Simulation summary

Formula, Symmetry, Theory, Formation energy from the elements [eV atom⁻¹]
Li4LaAsI4, I4/mmm, r2SCAN+rVV10, -1.25
rhombohedral TaSeS, "R3m, no. 160", r2SCAN, -1.05